- tetragonal BaO<sub>3</sub>Ti (space group No. 99), Rh on the Ba site (RhBa): DFT (r2SCAN) (remark: the perfect host is probably unstable at 0 K) Bader charge of the Rh atom in charge state +3 1.64 e, Bader charge of the Rh atom in charge state +2 1.55 e, Bader charge of the Rh atom in charge state +1 1.29 e, Bader charge of the Rh atom in charge state 0 0.94 e, Bader charge of the Rh atom in charge state -1 0.60 e
- rhombohedral O<sub>6</sub>Pb<sub>2</sub>TiZr (space group No. 160), Rh on the Zr site (RhZr): DFT (r2SCAN) (remark: this charge state isn't settled) Bader charge of the Rh atom in charge state +5 1.91 e